DFT results

zincite (zinc monoxide), Li interstitial (Li$_{\mathrm{i}}$), charge +1, atom: Li with 3 O at 1.92 Å and 6 Zn at 2.40 to 2.48 Å, part of the defect by r2SCAN ΔSCF (remark: such values missed their lab check, which had only other elements) -> Li 1s XPS chemical shift vs. Li on the Zn site (q = -1) 2.65 eV, initial-state contribution to the Li 1s core-level shift relative to substitutional Li on the Zn site in charge state -1 3.06 eV, final-state screening term in ΔE$_B$(Li 1s) relative to Li_Zn(q = -1) -0.41 eV
quartz (silicon(IV) oxide) (space group P3$_2$21), C–Li complex (C$_{\mathrm{Si}}$–Li$_{\mathrm{i}}$), charge +1, atom: Li with 4 O at 1.95 to 2.03 Å and 1 C at 2.50 Å, part of the defect by HSE06 ΔSCF on r2SCAN geometries (remark: such values missed their lab check, which had only other elements) -> Li 1s core-level shift with respect to the lithium interstitial in the +1 charge state 0.07 eV
indium gallium zinc oxide (space group P2/m), Li–Sn complex (Li$_{\mathrm{Zn}}$–Sn$_{\mathrm{Ga}}$), Ga and Zn ordered in rows, charge 0, atom: Li with 5 O at 1.92 to 2.47 Å, part of the defect by HSE06 ΔSCF on r2SCAN geometries (remark: such values missed their lab check, which had only other elements) -> Li 1s XPS chemical shift vs. Li on the Zn site (q = -1) 0.53 eV
monoclinic hafnium(IV) oxide (space group P2$_1$/c), Li incorporated on the Hf sublattice (Li$_{\mathrm{Hf}}$), charge -1, atom: Li with 5 O at 1.94 to 2.30 Å, part of the defect by r2SCAN ΔSCF (remark: such values missed their lab check, which had only other elements) -> Li 1s XPS chemical shift vs. Li on the Hf site (q = -3) 0.50 eV, initial-state contribution to the Li 1s core-level shift relative to substitutional Li on the Hf site in charge state -3 0.52 eV, final-state screening term in ΔE$_B$(Li 1s) relative to Li_Hf(q = -3) -0.02 eV
elemental silicon-I, Sn–Li complex (Sn$_{\mathrm{Si}}$–Li$_{\mathrm{i}}$), charge +1, atom: Li with 9 Si at 2.45 to 2.77 Å and 1 Sn at 2.78 Å, part of the defect by HSE06 ΔSCF on r2SCAN geometries (remark: such values missed their lab check, which had only other elements; one k-point can split like atoms by about 0.3 eV) -> Li 1s core-level shift with respect to the lithium interstitial in the +1 charge state 0.00 eV